Simulation summary

Compound & Space group & Case & Functional & Substitutional energy [eV] \\
\hline
ordered AlP₀.₂₅As₀.₇₅ & Amm2 & Sn_As center (site 2 of 2), 1 out of 12 & PBEsol & 2.39 \\